{"compound": "TiZr2HfO8", "space_group": "Amm2, no. 38", "method": "PBE", "remark": "doubtful: it includes the strain energy of another functional's geometry", "formation enthalpy [eV atom⁻¹]": -3.28}
{"compound": "CoCrLi2P2", "space_group": "P-4m2, no. 115", "method": "PET-OMat-S (machine-learned potential)", "formation enthalpy [eV atom⁻¹]": -0.62}
{"compound": "Al5PAs4", "space_group": "R3m, no. 160", "method": "revTPSS", "remark": "doubtful: it includes the strain energy of another functional's geometry", "formation enthalpy [eV atom⁻¹]": -0.48}
{"compound": "TiZrCa2O6", "space_group": "P4/mmm, no. 123", "method": "PBE", "remark": "doubtful: it includes the strain energy of another functional's geometry", "formation enthalpy [eV atom⁻¹]": -3.09}
{"compound": "MoAg", "space_group": "R-3m", "method": "PBEsol", "formation enthalpy [eV atom⁻¹]": 0.49}
{"compound": "Ga2Cu4Hf3", "space_group": "P-62m, no. 189", "method": "LDA", "formation enthalpy [eV atom⁻¹]": -0.37}
{"compound": "Co2Mo", "space_group": "Fd-3m, no. 227", "method": "PBE", "remark": "doubtful", "formation enthalpy [eV atom⁻¹]": 0.03}
{"compound": "Al5CuNi2Ru2", "space_group": "P2/m, no. 10", "method": "PBE", "remark": "doubtful: it includes the strain energy of another functional's geometry", "formation enthalpy [eV atom⁻¹]": -0.61}
{"compound": "rutile SnO2", "method": "r²SCAN", "formation enthalpy [eV atom⁻¹]": -1.87, "expt.": "formation enthalpy -138.8 kcal/mol (rutile)"}
{"compound": "monoclinic YNa3Cl6", "method": "PBEsol", "formation enthalpy [eV atom⁻¹]": -2.06}
{"compound": "GaIn4PAs4", "space_group": "I4mm, no. 107", "method": "PBE", "formation enthalpy [eV atom⁻¹]": -0.01}
{"compound": "WSeTe", "space_group": "Pm", "method": "r2SCAN+rVV10", "remark": "doubtful: it includes the strain energy of another functional's geometry", "formation enthalpy [eV atom⁻¹]": -0.29}